Simulation summary

According to r2SCAN, a CuInP2S6-type monolayer of CuInP2Se6 (at +2% biaxial strain, in a form with no polar shift, on the polar form's lattice) (remark: not checked against measurements) has a total energy referenced to the polar configuration of 225.56 meV per 10-atom cell. According to PBEsol, a CuInP2S6-type monolayer of AgScP2S6 (in a form with no polar shift, on its own relaxed lattice) (remark: not checked against measurements; it has no polar well) has a total energy referenced to the polar configuration of 0.0 meV per 10-atom cell.